Calculated properties

Compound & Symmetry & Case & Method & Remark & Mean magnitude of the group velocity on the Fermi surface [10⁵ m/s] \\
\hline
AgTi₂ & #139 & - & DFT-LDA & - & 3.141 \\
zirconium nitride & #194 & uniaxial strain ∥ [0001]: -0.5% & AM05 & doubtful & 4.776 \\
SnTa₂Zn & #47 & - & DFT (PBE) & doubtful & 4.601 \\
PtCdSeTe & P4/mmm & - & r²SCAN+SOC & doubtful & 9.377 \\